DFT results

Ru5CoAl6 (space group P4/mmm), neutral N interstitial, 24-atom cell / r2SCAN / density of states within about 0.4 eV of the Fermi level: 0.549 states/eV per atom
Fe7Ga3 (space group P-1), Zn incorporated on the Ga sublattice (next to 12 Fe), 1 in 9 / r2SCAN (remark: doubtful: it relaxed to a cell whose proportions differ from the given one's by over 8%) / density of states within about 0.4 eV of the Fermi level: 0.490 states/eV per atom / spin polarisation near the Fermi level: -36.19 % / net spin moment of the cell: 52.93 μB / largest spin moment on one atom: 2.714 μB
Ta2Mo2SSe7 (space group Pm), Bi substituting for Se (site 4 of 7), 1 in 14 / r2SCAN / density of states within about 0.4 eV of the Fermi level: 0.474 states/eV per atom
LiSr2RuO6 (space group Fm-3m) / OFR2 / density of states within about 0.4 eV of the Fermi level: 0.488 states/eV per atom
As4Ca2Pd3Sc (space group P-4m2), neutral As vacancy (site 2 of 3), 40-atom cell / r²SCAN+SOC / density of states within about 0.4 eV of the Fermi level: 0.337 states/eV per atom
MAX-phase CGaTa2, As incorporated on the Ga sublattice, 1 in 8 / r²SCAN+rVV10 / density of states within about 0.4 eV of the Fermi level: 0.367 states/eV per atom
TlTe (space group C2/c), Zn substituting for Tl, 1 in 16 / PBEsol (remark: doubtful) / density of states within about 0.4 eV of the Fermi level: 0.214 states/eV per atom
B2BaIr2 (space group I4/mmm), O incorporated on the B sublattice, 1 in 10 / r2SCAN / density of states within about 0.4 eV of the Fermi level: 0.266 states/eV per atom
BiGe5La8 (space group I-4) / r²SCAN+SOC / density of states within about 0.4 eV of the Fermi level: 0.599 states/eV per atom
Ge4Pt3RuSr2 (space group P-4m2), neutral native Pt interstitial, 30-atom cell / SOGGA / density of states within about 0.4 eV of the Fermi level: 0.407 states/eV per atom
Ag2Pd5Te (space group I4mm), I incorporated on the Te sublattice, 1 in 4 / r2SCAN / density of states within about 0.4 eV of the Fermi level: 0.445 states/eV per atom
Al3CoNiPtZr3 (space group P3) / optB88-vdW (remark: doubtful: the average over energy may be far from the value at the Fermi level itself, and can even change the other way) / density of states within about 0.4 eV of the Fermi level: 0.493 states/eV per atom
Ba2MgZn3Ga4 (space group C222), Au substituting for Zn (5-fold site), 1 in 9 / optPBE-vdW / density of states within about 0.4 eV of the Fermi level: 0.536 states/eV per atom
ZrNiCuAl (space group P-3m1), Ga substituting for Al (next to 6 Ni), 1 in 8 / HSE03 / density of states within about 0.4 eV of the Fermi level: 0.439 states/eV per atom
Ge5La8Sb (space group I-4), neutral Ge vacancy (site 2 of 2), 28-atom cell / PBEsol / density of states within about 0.4 eV of the Fermi level: 0.813 states/eV per atom
As3Sc10Se3 (space group P-62m) / HSE06 / density of states within about 0.4 eV of the Fermi level: 0.521 states/eV per atom
ordered CdS0.25Se0.75 (space group C2/m), neutral S vacancy, 32-atom cell / r2SCAN / density of states within about 0.4 eV of the Fermi level: 0.110 states/eV per atom
Pd2Pt (space group P-1) / EV93 / density of states within about 0.4 eV of the Fermi level: 1.639 states/eV per atom
Al12Mo (space group Im-3), Ni incorporated on the Al sublattice, 8.33% Ni / MS-PBEl / density of states within about 0.4 eV of the Fermi level: 0.477 states/eV per atom
bismuth phosphide (space group P2/m) / WC / density of states within about 0.4 eV of the Fermi level: 0.187 states/eV per atom
Mg6NSi2 (space group Fm-3m) / PBEsol / density of states within about 0.4 eV of the Fermi level: 0.351 states/eV per atom
B2 PdAl (space group Pm-3m), Hg substituting for Al, 1 in 16 / mBEEF / density of states within about 0.4 eV of the Fermi level: 0.310 states/eV per atom
Al5In3P6Sb2 (space group Cm), neutral P vacancy (site 1 of 6), 48-atom cell / PBEsol / density of states within about 0.4 eV of the Fermi level: 0.114 states/eV per atom
Sn4S5 (space group I4/m), neutral S vacancy (5-fold site), 36-atom cell / HSE06 / density of states within about 0.4 eV of the Fermi level: 0.047 states/eV per atom